Simulation summary

DFT-PBEsol gives RhNi4 (space group I4/m, tetragonal) (remark: doubtful: the average over energy may be far from the value at the Fermi level itself, and can even change the other way) a density of states within about 0.4 eV of the Fermi level of 1.526 states/eV per atom.